Simulation summary

TaNb5AsP5 [Cm], +2.25% shear strain between [001] and [010]; PBEsol; density of electronic states g(E) within roughly 0.4 eV on either side of the Fermi level 0.258 states/eV per atom; strain-induced change in total energy 4.948 meV/atom; tangential stress 4.464 GPa
A15 Zr₃Sn; PBEsol; density of electronic states g(E) within roughly 0.2 eV on either side of the Fermi level 1.409 states/eV per atom
HfSiC₂ [P6₃mc, No. 186]; PBEsol; calculated smallest valence-to-conduction band gap at the same k-point 1.046 eV
LiNbSO [Pmm2, No. 25], -0.8% uniaxial deformation along [100]; MACE-MPA-0 (machine-learned potential); strain-induced change in total energy 0.394 meV/atom; σ (uniaxial, tension positive) -0.981 GPa
Sn2ZnO3, sheet, +4% biaxial strain in its plane; r2SCAN (remark: doubtful: it relaxed to a cell whose proportions differ from the given one's by over 8%; without LO-TO splitting); highest Γ-point phonon frequency 539 cm^-1
fcc gold; r²SCAN+rVV10; C44 30.59 GPa; Voigt-Reuss-Hill Poisson ratio ν_VRH 0.438; aggregate compressional wave velocity VP 3.197 km s⁻¹; shear sound speed (polycrystalline) 1.058 km s⁻¹; elastic Debye temperature θD 138.5 K; vs measured: C44 41.5 GPa (fcc, single crystal, 298 K), Poisson's ratio 0.42 (fcc, as drawn), longitudinal speed of sound 3240 m/s (293 K, hard-drawn), transverse speed of sound 1190 m/s (fcc), Debye temperature 165 K (fcc, 0 K, calorimetric)
cubic aluminum antimonide, -3.6% biaxial strain parallel to (001); PBE; calculated density 4.252 g/cc; mean distance to the closest neighbouring atom 2.665 Å; shortest bond length from Al to its first coordination sphere 2.665 Å; distance from aluminum to the furthest atom in its first coordination sphere 2.665 Å; lattice strain perpendicular to the (001) planes 3.305 %; vs measured: unstrained AlSb (cubic, F-43m): density 4.26 g/cm³ (298 K)
GaAl₂Sb₃ [P3m1, No. 156]; GW (G0W0@PBE); calculated smallest valence-to-conduction band gap at the same k-point 0.830 eV
InGa₂AlSe₆ [Cm, No. 8]; PBEsol+D3(BJ) (remark: doubtful: it includes the strain energy of another functional's geometry); formation enthalpy -0.46 eV per atom
Si (silicon) [C2/m, No. 12], +0.8% biaxial strain parallel to (001); r2SCAN; softest optical mode frequency at q = 0 (negative if unstable) 101.9 cm^-1
Ga₂AlSbAs₂ [Cm, No. 8], +2% biaxial strain parallel to (001); PBEsol; calculated electronic band gap 0.40 eV
Ni₆BSn₂ [P6̄2m, No. 189]; RPBE; density of electronic states g(E) within roughly 0.2 eV on either side of the Fermi level 0.475 states/eV per atom
Sn2GeSi [Pmm2]; PET-OMat-S (machine-learned potential); VRH shear modulus G 28.53 GPa; Young's modulus E in the Hill approximation 71.48 GPa; Voigt-Reuss-Hill Poisson ratio ν_VRH 0.253; empirical-model Hv 4.308 GPa; aggregate compressional wave velocity VP 4.209 km s⁻¹; shear sound speed (polycrystalline) 2.421 km s⁻¹
Ti₂CN [P3̄m1, No. 164]; PBE (remark: without LO-TO splitting); highest Γ-point phonon frequency 720 cm^-1
SnGe₆Pb [Pm, No. 6], +1% biaxial strain parallel to (100); PBE; cell parameter a 7.380 Å; unit-cell parameter b 4.310 Å; lattice parameter c 7.526 Å; calculated density 5.612 g/cc; mean distance to the closest neighbouring atom 2.569 Å; shortest bond length from Pb to its first coordination sphere 2.710 Å
Mo₂SSe₂Te [P3m1, No. 156], -2.25% axial strain along [0001] at fixed cross-section; GW (G0W0@PBE); calculated smallest valence-to-conduction band gap at the same k-point 1.180 eV
Zr2SSe3 [P3m1]; GFN1-xTB (tight binding) (remark: doubtful: it relaxed to a cell whose proportions differ from the given one's by over 8%); bulk modulus B 48 GPa
LiAg₂Sn [P4/mmm, No. 123]; PBEsol; density of electronic states g(E) within roughly 0.4 eV on either side of the Fermi level 0.306 states/eV per atom; relative energy E_rel (reference: Fm3̄m ordering) 38.22 meV/atom
Pt₃Cd₃Ga₂ [Pmm2, No. 25]; PBEsol; density of electronic states g(E) within roughly 0.2 eV on either side of the Fermi level 0.325 states/eV per atom
Ba₃ZrTi₂O₉ [P4mm, No. 99], -1% biaxial strain parallel to (001); SevenNet-l3i5 (machine-learned potential); volume 13.9 Å³/atom
VMnB₄ [Pmmm, No. 47]; MACE-MPA-0 (machine-learned potential); bulk modulus B 251 GPa
In3PAs2 [I-4m2]; MACE-MPA-0 (machine-learned potential) (remark: without LO-TO splitting); highest Γ-point phonon frequency 293 cm^-1
Li₂NbSe₂ [P4̄m2, No. 115], +0.8% biaxial strain parallel to (001); LDA; density of electronic states g(E) within roughly 0.2 eV on either side of the Fermi level 0.750 states/eV per atom
Pd₂Si (palladium silicide) [P6₃/mmc, No. 194], at 3 GPa; LAK; density of electronic states g(E) within roughly 0.2 eV on either side of the Fermi level 0.395 states/eV per atom